Simulation summary

crystal, space group, case, method, calculated energy of the lowest unoccupied state relative to the highest occupied state [eV]
Ba₂LaCu₅S₆, No. 12, "neutral vacant Cu site (Va_Cu) (next to 1 Cu and 4 S), 42-site supercell", DFT (PBEsol), 0.000